Calculations on MgSiAs$_{2}$ (magnesium silicon arsenide) (space group Pna2$_{1}$, orthorhombic) with derived from a search for surface states (r2SCAN) (remark: may differ on a face or cut of like energy) yield a fraction of the bulk semilocal band gap retained at the surface of 84 %.

Calculations on Hf$_{5}$TlPbB$_{8}$ (space group P3m1, trigonal) with r²SCAN yield a heat of formation of -0.83 eV/atom.

Calculations on Co$_{5}$Si (space group Pmmn, orthorhombic) with r²SCAN yield a highest magnetic moment on any atom of 1.81 μ_B, a volume magnetization μ$_{0M}$ of 1.48 T, a spin polarization ratio at the Fermi energy (absolute value) of 58 % and a FM stabilisation energy against the most favourable competing order of 52 meV per magnetic atom.

With r²SCAN, we obtain for Li$_{4}$CaMg$_{2}$Si$_{2}$N$_{6}$(13$\bar{1}$) (space group C2/m, monoclinic) a VBM depth below vacuum of 3.30 eV.

Calculations on Nb3Re2Sn2 (space group I4/mmm) with r²SCAN yield an atomic volume of 18.2 A^3/atom.

Calculations on MgNiIr$_{5}$CdB$_{2}$(130) (space group Cmmm, orthorhombic) (NSP calculation) with r2SCAN+U yield a surface formation energy of 2.00 J m⁻².

With r²SCAN, we obtain for the (332) surface plane of Ni$_{2}$B (dinickel boride) (space group I4/mcm, tetragonal) (NSP calculation) a work function Φ of 5.06 eV.

Calculations on Mg$_{2}$Sn$_{5}$Te$_{8}$ (space group P$\bar{3}$m1, trigonal) with r²SCAN yield a net magnetization of 0.00 Bohr magnetons per atom.

With r²SCAN, we obtain for CuZn$_{2}$Al (space group Pmm2, orthorhombic) a mass density of 6.77 g/cm3, a decomposition energy ΔE$_{d}$ (compound minus competing phases) of 65 meV atom⁻¹, a cohesive energy of 2.67 eV/atom and an electronic density of states at the Fermi level N(E$_{F}$) of 0.19 per eV per atom.

Calculations on AgIn$_{2}$AlSb$_{2}$Te$_{2}$(001) (space group P$\bar{4}$m2, tetragonal) with r2SCAN+rVV10 (remark: may be polar) yield a surface formation energy of 0.82 J m⁻².

With r2SCAN+rVV10, we obtain for ZnBeI$_{4}$ (space group Pnma, orthorhombic) a calculated band gap of 2.94 eV.

With r²SCAN, we obtain for YHf$_{2}$Au$_{7}$(001) (space group P4/nmm, tetragonal) a work function Φ of 4.09 eV.

With r²SCAN, we obtain for AlCrO3 (space group R32) a highest magnetic moment on any atom of 2.37 μ_B, a volume magnetization μ$_{0M}$ of 0.00 T and a FM stabilisation energy against the most favourable competing order of -47 meV per magnetic atom.

With r²SCAN, we obtain for Ti$_{8}$NiIn$_{3}$B$_{12}$ (space group P$\bar{3}$, trigonal) a calculated band gap of 0.00 eV.

Calculations on a neutral vacancy on the In sublattice (V$_{In}$) in Hf$_{3}$Pt$_{3}$In$_{2}$Sb (space group Imm2, orthorhombic) with GGA-PBEsol yield a total magnetic moment change ΔM upon vacancy formation of 0.00 μ_B.

When MoTe2 (P63/mmc) is measured, the band gap is 1.0 eV (indirect, bulk). With DD-r2SCANH with spin-orbit coupling, we obtain for 2H-molybdenum ditelluride a calculated band gap of 1.05 eV.

With r2SCAN+U, we obtain for GeMoO$_{4}$(101) (space group P2$_{1}$2$_{1}$2, orthorhombic) a surface formation energy of 0.93 J m⁻².

With r2SCAN+U+rVV10, we obtain for Cu$_{3}$(BO$_{3}$)$_{2}$ (copper orthoborate) (space group P$\bar{1}$, triclinic) a bulk modulus B$_{0}$ of 104 GPa.

With r²SCAN, we obtain for La$_{2}$TeO$_{6}$ (lanthanum orthotellurate) (space group P321, trigonal) an atomic volume of 15.5 A^3/atom.

With r²SCAN, we obtain for Ba$_{4}$TcO$_{6}$ (space group P4/mmm, tetragonal) a highest magnetic moment on any atom of 1.48 μ_B, a volume magnetization μ$_{0M}$ of 0.00 T and a FM stabilisation energy against the most favourable competing order of -367 meV per magnetic atom.

Calculations on a neutral B vacancy in EuB2O4 (space group Pbcn) with r²SCAN yield a total magnetic moment change ΔM upon vacancy formation of -3 μ_B.

Calculations on zavaritskite (BiOF) (space group P4/nmm) with r²SCAN yield a bulk modulus B$_{0}$ of 101 GPa.

Calculations on GaB$_{3}$As$_{4}$(100) (space group I$\bar{4}$2m, tetragonal) with r2SCAN+rVV10 yield a surface formation energy of 1.31 J m⁻².

Calculations on HgIn$_{3}$Ge$_{3}$SbO$_{14}$ (space group R$\bar{3}$m, rhombohedral) with r²SCAN yield a heat of formation of -1.64 eV/atom.

Calculations on Sc$_{2}$TaS$_{6}$(0001) (space group R$\bar{3}$, rhombohedral) with vdW-DF-cx yield a work function Φ of 6.63 eV.

Calculations on Sm$_{12}$ScPd$_{11}$AgSn$_{11}$ (space group Amm2, orthorhombic) with r²SCAN yield a heat of formation of -0.92 eV/atom.

With r²SCAN, we obtain for W$_{7}$Mn$_{2}$Pt$_{3}$ (space group P4/mmm, tetragonal) an elastic shear modulus of 110 GPa and a Young modulus of 290 GPa.

With r2SCAN with independent particles and r2SCANh's gap, we obtain for Ca$_{8}$PtGe$_{15}$O$_{40}$ (space group Cm, monoclinic) (gap: own, wavelength: 589, thickness: 500) a linear absorption coefficient at a wavelength of 589 nm of 0.00 per μm, a photovoltaic efficiency limit for an absorber thickness of 500 nm of 1.2 % and an ε$_{∞}$ (IPA) of 3.67.

With a learned potential, on a structure that the potential relaxed and DFT didn't, we obtain for LiIr$_{2}$Sn$_{2}$Ge$_{2}$ (space group R$\bar{3}$m, rhombohedral) a mean atomic volume of the structure optimised with a machine-learned potential and not with DFT of 16.92 A^3/atom, an energy of formation ΔE$_{f}$ from a machine-learned interatomic potential at the geometry optimized with that potential rather than DFT of -0.324 eV/atom and a MLP-predicted formation energy with respect to competing phases for a structure relaxed by the MLP only, without DFT of 47 meV atom⁻¹.

Calculations on Sr$_{2}$Nb$_{2}$O$_{5}$N (space group P4/nbm, tetragonal) with r²SCAN yield a heat of formation of -2.85 eV/atom.

Calculations on Mn$_{12}$Ge$_{11}$SiO$_{36}$ (space group P1, triclinic) with HSE06 (remark: the magnetic order is undecided) yield a net magnetization of 0.00 Bohr magnetons per atom.

Calculations on MgBe$_{2}$Te$_{2}$Se (space group P3m1, trigonal) with r2SCAN+rVV10 yield an atomic volume of 23.7 A^3/atom.